Simulation summary

compound & system & method & remark & result \\
\hline
amorphous SiO2 with 4.1 OH per nm² & F atom (bonded to Ta; F-Ta 1.84 Å) of intact adsorbed TaF5, coverage 0.69 per nm² & PBEsol ΔSCF on r²SCAN+rVV10 geometries & not checked against measurements; one small patch, and a learned potential made the glass; the surface is metastable, as it has a lower form & F 1s XPS chemical shift with respect to the F atom of gas-phase TaF5 that is bound to Ta and lies 1.84 Å from its non-hydrogen neighbour -1.42 eV \\
hydroxylated monoclinic HfO2(-111), with 2.3 terminal OH and 2.3 bridging OH per nm² & F atom (bonded to C, and to Hf of the surface) of intact adsorbed CHF3, coverage 0.76 per nm² & r²SCAN ΔSCF on r²SCAN+rVV10 geometries & not checked against measurements & ΔBE(F 1s) vs. F bonded to C in CHF3(g) -1.19 eV; initial-state contribution to the F 1s core-level shift relative to F bonded to C in gas-phase CHF3 0.69 eV; final-state contribution to the F 1s core-level shift relative to F bonded to C in gas-phase CHF3 -1.88 eV \\